crystal & symmetry & functional & Pt d-projected density of states at the Fermi level [per eV per Pt atom] \\
\hline
PrPtPb & No. 216 & r2SCAN meta-GGA & 0.66 \\
Pr7Pt3 & No. 186 & r2SCAN meta-GGA & 0.15 \\